{"compound": "orthorhombic InOF", "space_group": "Pmmn", "system": "Zn_{In} center", "method": "derived from HSE06, and from the study of a defect (r2SCAN+rVV10, against HSE06's band edges, with one trapped carrier's self-interaction removed)", "distance of the dopant's acceptor level from the nearer band edge [eV]": 1.42}
{"compound": "orthorhombic Ni2AcAs2", "space_group": "Pnma", "method": "r²SCAN", "bulk modulus [GPa]": 106}
{"compound": "tetragonal Ba12H5F19", "space_group": "P-42m", "system": "(111) facet", "method": "r²SCAN", "surface energy [J/m²]": 0.43}
{"compound": "Mg3ZnO4", "space_group": "P63/mmc", "method": "HSE", "volume [Å³ per atom]": 11.1}
{"compound": "monoclinic Ca4H8N2", "space_group": "Cm", "method": "r²SCAN", "electronic permittivity by r2SCAN": 3.69}
{"compound": "orthorhombic CoTiGe", "space_group": "Pnma", "method": "r²SCAN", "largest atomic moment [μB]": 0.91, "magnetisation [T]": 0.24, "size of the spin polarisation at Fermi level [%]": 7, "lead of parallel spins over the best other order [meV per magnetic atom]": 6}
{"compound": "trigonal TiMnN2", "space_group": "P-3m1", "method": "r²SCAN", "shear modulus [GPa]": 109, "Young's modulus [GPa]": 281}
{"compound": "hexagonal RbSbO3", "space_group": "P6322", "method": "r2SCAN+rVV10", "hole self-trapping energy [eV]": 1.12, "depth of the self-trapped hole's level [eV]": 2.78}
{"compound": "AcGaN2", "space_group": "P4/nmm", "method": "r²SCAN", "magnetic moment [μB per atom]": 0.00}
{"compound": "monoclinic LiVO8P2", "space_group": "P21/c", "method": "GW (G0W0@r2SCAN)", "calculated band gap [eV]": 4.19}
{"compound": "trigonal Sn3Nb6C4", "space_group": "P-31m", "method": "r2SCAN+rVV10", "formation energy [eV per atom]": -0.51}
{"compound": "monoclinic Cr3Bi2O12", "space_group": "C2/c", "method": "r2SCAN+rVV10", "density [g/cm³]": 5.71, "energy above competing phases [meV/atom]": 35, "cohesive energy [eV/atom]": 4.64}